Ti2Co3In (P4/mmm); r2SCAN; saturation magnetization: 0.15 T; degree of spin polarisation at the Fermi energy: -53 %
Ba6Ga5 (Immm); r2SCAN; saturation magnetization: 0.030 T; degree of spin polarisation at the Fermi energy: -77 %
Ag3PbBr2F6 (C2/m); r2SCAN; saturation magnetization: 0.044 T; degree of spin polarisation at the Fermi energy: -52 %
Zr4CoSi (P4/mcc); r2SCAN; saturation magnetization: 0.006 T; degree of spin polarisation at the Fermi energy: 18 %
CoFeAlO4 (P41); r2SCAN+U; saturation magnetization: 1.32 T [measured: CoFeAlO4 (spinel, Fd-3m): saturation moment per atom = 0.133 μB (0 K)]
Ti11Ni4Ga9 (Cmmm); r2SCAN; saturation magnetization: 0.13 T; degree of spin polarisation at the Fermi energy: 17 %
Ce3PN5 (I4/mcm); r2SCAN; saturation magnetization: 0.19 T
MnNi2 (C2/m); r2SCAN; saturation magnetization: 1.69 T; degree of spin polarisation at the Fermi energy: -35 %
Sr2PdP (P21/m); r2SCAN+rVV10; saturation magnetization: 0.014 T; degree of spin polarisation at the Fermi energy: -3 %
Rb4AcPa3O12 (Im-3m); r2SCAN; saturation magnetization: 0.022 T; degree of spin polarisation at the Fermi energy: 7 %
CaLa5Mg6 (Cmmm); r2SCAN; saturation magnetization: 0.012 T; degree of spin polarisation at the Fermi energy: -3 %
NaTlNpCl6 (P-31c); r2SCAN+rVV10; saturation magnetization: 0.12 T
KNa2HgF6 (R3); r2SCAN; saturation magnetization: 0.074 T; degree of spin polarisation at the Fermi energy: -100 %
Y2PdGe2 (C2/m); r2SCAN; saturation magnetization: 0.061 T; degree of spin polarisation at the Fermi energy: 40 %
Mn7(PO4)6 (P-1); r2SCAN+U; saturation magnetization: 0.57 T
Rb3Ca2CuCl9 (C2/m); r2SCAN+rVV10; saturation magnetization: 0.028 T
HfFeC (P-62m); r2SCAN; saturation magnetization: 0.12 T; degree of spin polarisation at the Fermi energy: 9 %
Na2YUTe4 (P2/m); r2SCAN+rVV10; saturation magnetization: 0.14 T
Mn2Al (Cmcm); r2SCAN; saturation magnetization: 0.11 T; degree of spin polarisation at the Fermi energy: 29 %
EuPdAu4 (R3m); r2SCAN; saturation magnetization: 0.68 T; degree of spin polarisation at the Fermi energy: 59 %
Sr8La (I4/mmm); r2SCAN; saturation magnetization: 0.015 T; degree of spin polarisation at the Fermi energy: 12 %
Ba3GdLuS6 (R-3c); r2SCAN+rVV10; saturation magnetization: 0.27 T
CoMn2Te4 (C2/m); r2SCAN; saturation magnetization: 0.64 T; degree of spin polarisation at the Fermi energy: 79 %
Sc2Ni3IrSn4 (P-4m2); r2SCAN; saturation magnetization: 0.035 T; degree of spin polarisation at the Fermi energy: 10 %